Calculated properties

Formula	Symmetry	Case	Theory	Remark	Result
B1 VC(001) surface	-	10.3 Å thick	PBEsol	-	mean distance to the nearest neighbour 2.002 Å; distance between the film's outermost nuclei 8.349 Å; shortest distance between two atoms 1.927 Å
3R-NbS2	R3m	free-standing 2D crystal, 4 monolayers	r2SCAN	-	work function 6.2 eV
orthorhombic NaCdSb(010) surface	Pnma	7.1 Å thick	r2SCAN	-	ionization potential 4.3 eV
orthorhombic SnGeSi4	C222_1	-	PET-OMAD-S (machine-learned potential)	-	volume 22 Å³/atom
Sc2MnAlC	P4/mmm	-	r2SCAN	-	density 3.993 g/cm³; mean distance to the nearest neighbour 2.235 Å; mean distance from Mn to its 2 nearest neighbours 1.848 Å; mean distance from Sc to its 2 nearest neighbours 2.274 Å
monoclinic Cu3In2AlO6(100) surface	C2/m	5.1 Å thick	RPBE	-	ionization potential 5.2 eV
tetragonal VFe2Co(110) surface	P4/mmm	8.1 Å thick	PBEsol	doubtful	mean distance to the nearest neighbour 2.375 Å; distance between the film's outermost nuclei 6.179 Å; shortest distance between two atoms 2.351 Å
TaNbN2	P-6m2	-	PET-OMat-S (machine-learned potential)	-	volume 11 Å³/atom